Calculated properties

compound  system  theory  remark  oxygen-17 quadrupolar coupling C_Q [MHz]  EFG asymmetry parameter η
a-InGaZnO4 at a low density of 5.24 g/cm³  O atom (bonded to 2 In and 1 Zn; 3.93 Å from the defect) at interstitial H (charge -1; as H on metal; nearest metals Ga at 1.6 Å, Zn at 2.4 Å, Zn at 2.4 Å, Zn at 2.8 Å and In at 3.0 Å)  DFT-r2SCAN  such values missed their lab check; a learned potential made the glass; usually not the lowest form at this charge  5.58  0.56